Calculated properties

We ran rev-vdW-DF2 on As2S2Se (R3m) and found that its enthalpy of formation is -0.19 eV/atom.
We ran DFT (PBEsol) on CuHg6 (R-3m) and found that its enthalpy of formation is 0.10 eV/atom.
We ran PBEsol+SOC on Al3PtTa2 (R-3m) and found that its enthalpy of formation is -0.59 eV/atom.
We ran DFT (PBEsol) on Ti5Rh3 (Im-3m) and found that its enthalpy of formation is -0.63 eV/atom.
When Ge3Hg4Sr (P4/mmm) is calculated with DFT (PBEsol), the enthalpy of formation is -0.16 eV/atom.
When Al4CuMo2Ni (Amm2) is calculated with AM05 (remark: doubtful: it includes the strain energy of another functional's geometry), the enthalpy of formation is -0.23 eV/atom.
When NTi2Zn (P63/mmc) is calculated with RPA@r²SCAN, the enthalpy of formation is -1.03 eV/atom.
We ran DFT (r2SCAN) on Ag4Cu3Al (I4/mmm) and found that its enthalpy of formation is 0.05 eV/atom.
We ran hybrid DFT (HSE06) on Pt3SnZn2 (P-3m1) (remark: doubtful: it includes the strain energy of another functional's geometry) and found that its enthalpy of formation is -0.56 eV/atom.
When TlHgF3 (Pm-3m) is calculated with DFT (PBEsol) (remark: doubtful: two programs disagree under PBEsol), the enthalpy of formation is -1.49 eV/atom.
When Y3AgO (P4/mbm) is calculated with DFT (PBEsol), the enthalpy of formation is -1.34 eV/atom.
We ran optPBE-vdW on BiLaO2Te (P21/m) and found that its enthalpy of formation is -2.07 eV/atom.